Calculated properties

[r2SCAN] Ge1 S4 Zn2(101) surface (space group I4̄2m): surface energy = 0.38 J/m²
[r2SCAN+rVV10] Pb2 Pd3 Sb1(310) surface (space group Cmc2₁): surface energy = 0.95 J/m²
[r2SCAN] Bi3 Ga3 Y10(101̄2) surface (space group P6̄2m): surface energy = 0.97 J/m²
[r2SCAN] Ge4 Mn1 Rh1(114) surface (space group I4/mcm): surface energy = 0.79 J/m²